Simulation summary

At the DFT-LDA level, Bi1 Sb1 Sn1 Te4 [P2_1/m, no. 11] shows an atomic volume of 32 Å³/atom. According to DFT (PBE), the (001) face of Th2S3-type titanium(III) oxide (8.1 Å thin film) (remark: doubtful: it includes the strain energy of another functional's geometry) has a surface energy of 1.8 J/m2. According to optB88-vdW, WMoS2Se2 [Cm] has an atomic volume of 20 Å³/atom. According to r2SCAN meta-GGA, the (110) face of zinc oxide [F-43m, no. 216] (8.0 Å thin film) has a surface energy of 1.2 J/m2. According to PET-OMat-S (machine-learned potential), a neutral V_{Nb} center in cubic Laves phase NbCr2 (24-atom supercell, Cr-rich conditions) has an E_form of 4.0 eV. According to DFT (PBE), β-tin nitride has a calculated band gap E_g of 0.2 eV. Measurements on Sn3N4 (γ, spinel, Fd-3m) find a band gap of 1.55 eV. According to DFT (PBE), ordered Cd0.5Hg0.5IrO3 [Amm2, no. 38] (remark: doubtful) has a density of electronic states g(E) within roughly 0.4 eV on either side of the Fermi level of 0.567 states/eV per atom. At the DFT (PBE) level, a neutral V_{Zr} center in N1 Zr2 [P4_2/mnm, no. 136] (24-atom supercell, Zr-rich conditions) (remark: doubtful: it includes the strain energy of another functional's geometry) shows an E_form of 3.7 eV.